GGA-PBEsol predicts that B20 FeSi (under biaxial strain of +1% in the (111) plane) has an a-axis lattice constant of 4.444 angstrom, a mass density of 6.353 g/cc, a nearest-neighbor distance averaged over all atoms of 2.277 angstrom, a smallest first-neighbour distance of iron of 2.260 angstrom, a longest Fe–neighbour distance in the first coordination sphere of 2.742 angstrom and an out-of-plane strain normal to (111) of -0.558 %. Measurements on unstrained FeSi (FeSi type (B20), P213) find a = 4.476 Å. Measurements on unstrained FeSi (P213) find a density of 6.1 g/cm³ (300 K). PET-OMAD-S (machine-learned potential) gives W₂MoN₃ (No. 44) (Imm2 chemical order, 42% hetero-pairs) a ΔEf of -0.38 eV/atom. GGA-PBEsol predicts that Li2I3 (R-3c) (at 8 GPa) has a volume per atom of 22.7 Å^3/atom. GGA-PBE predicts that Fe₃NiB₄ (No. 8) (uniaxially strained by -1% along [100]) has a calculated VBM–CBM gap of 0.00 eV. MACE-MPA-0 (machine-learned potential) gives W3MoSi8 (C2/m) a lowest zone-center optical phonon frequency (negative if imaginary) of 116.4 cm-1. GGA-PBE predicts that ZrNb3Mo2N6 (P3m1) (+2.4% biaxial strain in the (0001) plane) has an a-axis lattice constant of 3.007 angstrom, a c-axis length of 17.26 angstrom, a mass density of 7.939 g/cc, a nearest-neighbor distance averaged over all atoms of 2.237 angstrom, a smallest first-neighbour distance of niobium of 2.228 angstrom and a longest Nb–neighbour distance in the first coordination sphere of 2.272 angstrom. AM05 gives La₂MoSbSe₂ (No. 115) (external pressure of 1 GPa) an electronic DOS in a window of about ±0.2 eV centered on the Fermi energy of 0.848 states/eV per atom. LDA gives La₂AlRuS₆ (No. 123) a magnetic moment per atom of 0.12 μ_B/atom. GGA-PBEsol gives ordered GaP₀.₇₅As₀.₂₅ (No. 38) (uniaxially strained by +2.25% along [100], zero transverse strain) (remark: doubtful) a static dielectric constant ε0 of 13.7. WC gives ordered CdS₀.₂₅Se₀.₂₅Te₀.₅ (No. 156) (under biaxial strain of -1.5% in the (0001) plane) a volume per atom of 29.7 Å^3/atom. GGA-PBEsol gives Ba₂LaCu₃O₇ (No. 47) (remark: doubtful) an electronic DOS in a window of about ±0.4 eV centered on the Fermi energy of 0.365 states/eV per atom. GGA-PBEsol predicts that IrNiGeSi (Pmn21) has an electronic DOS in a window of about ±0.2 eV centered on the Fermi energy of 0.188 states/eV per atom. MACE-MPA-0 (machine-learned potential) gives RbLi₄La (No. 191) (remark: doubtful: it relaxed to a cell whose proportions differ from the given one's by over 8%; without LO-TO splitting) a highest optical phonon frequency at Γ of 263 cm-1. LDA (VWN) gives Fe₃Co (No. 65) (uniaxially strained by +1.5% along [001]) an electronic DOS in a window of about ±0.2 eV centered on the Fermi energy of 1.191 states/eV per atom, a Fermi velocity averaged over the Fermi surface of 2.863 10⁵ m/s, a spin polarisation in the vicinity of the Fermi level of -4.90 % and a maximum local spin moment of 2.241 μB. revPBE predicts that TaVN₂ (No. 25) (uniaxially strained by -1% along [100]) has a volume per atom of 9.9 Å^3/atom. GGA-PBE gives FeCo₂Ni (No. 99) (in the FeCo₂Pd lattice) a nearest-neighbor distance averaged over all atoms of 2.547 angstrom and a mean distance between the nickel site and the 12 closest atoms of 2.611 angstrom.